Calculated properties

Q: What does r²SCAN+rVV10 give for C10H8CdClN3S [P-1]?
A: The nearest neighbours (N–H) is 1.02 Å, the nearest neighbours (C–H) is 1.08 Å, the nearest neighbours (C–N) is 1.17 Å, the nearest neighbours (C–C) is 1.37 Å, the nearest neighbours (C–S) is 1.64 Å and the nearest neighbours (Cd–N) is 2.29 Å.